r2SCAN+rVV10 gives ThSb3N (P2_1/m) a bulk elastic modulus of 69 GPa.

r2SCAN meta-GGA predicts that TaIrSi (F-43m) has a theoretical density of 12.88 g/cm³ and an E_coh of 7.39 eV per atom.